DFT results

According to HSEsol, NaAgCl4 (P21/c) has a calculated Eg (direct) of 2.34 eV, a density of 2.92 g/cm^3 and a ΔE vs. competing phases of 43 meV atom⁻¹.
At the r²SCAN level, cubic Ni3Al3Si4 (Im-3m, No. 229) shows a magnetic moment of 0.00 Bohr magnetons per atom.
According to r²SCAN, Ba2Mn2ZnAs2O2 (I4/mmm) has a calculated Eg (direct) of 0.56 eV.
According to r2SCAN+rVV10, CdI2-type vanadium diiodide has a maximum on-site magnetic moment of 2.63 μB, a saturation magnetic polarisation Js of 0.00 T and an energy by which FM order is favored over the best competing order of -7 meV per magnetic atom.
According to r²SCAN, Hf4Zr5N9 (I4/mmm) has a magnetic moment of 0.00 Bohr magnetons per atom.
According to r²SCAN, triclinic Na3Li4Cu2Cl11 (P-1, No. 2) has a calculated Eg (direct) of 1.36 eV.
According to r2SCAN+U+rVV10 fit to orders, triclinic vanadium(III) bromide (P-1, No. 2) has a Curie-Weiss temperature from energy mapping of 65 K. Experimentally, VBr3 (BiI3 type, R-3) has a Curie-Weiss temperature of -20 K (90 to 293 K).
According to r²SCAN, tetragonal MnIn2 (P4/mmm, No. 123) has a magnetic moment of 0.00 Bohr magnetons per atom.
At the r²SCAN level, trigonal MnFeSe2 (P-3m1, No. 164) shows a ΔHf of -0.57 eV atom⁻¹.
At the GW (G0W0@r2SCAN) level, elpasolite CLYB shows a calculated E_gap of 6.92 eV. In experiments on it, the band gap is 5.7 eV.
According to HSE, rhombohedral lutetium oxyiodide (R-3m, No. 166) has a calculated Eg (direct) of 3.05 eV, a density of 7.27 g/cm^3 and a ΔE vs. competing phases of 74 meV atom⁻¹.
At the r2SCAN+rVV10 level, monoclinic Y3Mn4ZnGa (C2/m, No. 12) shows a maximum on-site magnetic moment of 3.92 μB, a saturation magnetic polarisation Js of 0.03 T, a Fermi-level spin polarization magnitude of 3 % and an energy by which FM order is favored over the best competing order of -95.5 meV per magnetic atom.
According to HSE, Rb2ScF5 (P4/mmm) has a calculated E_gap of 8.45 eV.
According to GW (G0W0@r2SCAN), RbInH2 (Pmma) has a calculated E_gap of 1.78 eV.
According to DFT (r2SCAN), trigonal CdNi2O3 (P-3m1, No. 164) (start: r²SCAN) has an energy gap Eg of the r²SCAN calculation used as input to G₀W₀ of 1.22 eV.
According to the Bethe-Salpeter equation (on r2SCAN's bands, from HSE06's gap), K3VO4 (P-1) (gap: HSE06) has an E_opt (lowest bright exciton, band gap from HSE06) of 2.98 eV.
According to GGA-PBE, half-Heusler TaCoSn has a density of 11.23 g/cm^3, a ΔE vs. competing phases of -107 meV atom⁻¹ and a cohesion energy of 5.72 eV atom⁻¹.
At the r2SCAN+rVV10 level, rhombohedral TlPt2Se3 (R-3m, No. 166) shows a ΔHf of -0.48 eV atom⁻¹.
According to HSE, ZnAl2Se4 (I-42m) has a ΔHf of -0.98 eV atom⁻¹.
According to GGA-PBE, trigonal CaY3H6 (P-3m1, No. 164) has a magnetic moment of 0.00 Bohr magnetons per atom.
At the HSE level, AgBSe2 (I-42d) shows a calculated Eg (direct) of 2.62 eV.
According to the learned potential PET-OMat (on structures that it relaxed and DFT didn't), double perovskite Sr2MgUO6 (ion: Sr, by: vacancy) has a strontium vacancy migration energy Em (machine-learning interatomic potential) of 2.87 eV and a MLIP migration energy for three-dimensional vacancy-mediated Sr diffusion of 2.88 eV.
According to r²SCAN, tetragonal EuPd2AuP (P4/nmm, No. 129) has a volume per atom of 18.9 Å3/atom.
At the r2SCAN+rVV10 level, NiFe2S2 (C2) shows a magnetic moment of 0.00 Bohr magnetons per atom.